{"compound": "BaPt2In", "space_group": "P63/mmc", "system": "(10-10) surface, 12.0 Å film", "method": "r2SCAN+SOC", "remark": "doubtful: it includes the strain energy of another functional's geometry", "surface energy per unit area [J/m2]": 1.24}
{"compound": "SnTiNb₂S₈", "space_group": "Cm", "system": "two-dimensional crystal, 2 layers", "method": "optPBE-vdW", "WF [eV]": 5.99}
{"compound": "In₂GaAl₃As₆", "space_group": "P1", "system": "substitutional Tl impurity at the Al site (site 2 of 3), 1 in 12", "method": "PBEsol", "substitution energy E_sub [eV]": 1.30}
{"compound": "SrCa3O4", "space_group": "Pm-3m", "system": "Sc substituting for Sr, 1 in 4", "method": "MS-PBEl", "remark": "doubtful: the moment doesn't fit the electron count, so bands are partly filled on this k-mesh", "total spin magnetic moment of the cell [μB]": 0.777, "maximum site-projected spin moment [μB]": 0.126}
{"compound": "InSn₂Te₄(110)", "space_group": "I4̄2d", "system": "7.4 Å film", "method": "WC", "WF [eV]": 4.66}
{"compound": "MnPt3", "space_group": "P63/mmc", "method": "PBEsol", "E_form [eV atom⁻¹]": -0.24}
{"compound": "Rb3AuI2", "space_group": "I4/mmm", "method": "r2SCAN+D4", "theoretical smallest valence-to-conduction band gap at the same k-point [eV]": 3.340}
{"compound": "Hf₃TiVN₅", "space_group": "R3m", "system": "neutral vanadium vacancy, 40-atom cell, from the pure elements", "method": "SG4", "remark": "doubtful: it includes the strain energy of another functional's geometry", "E_form [eV]": 1.86}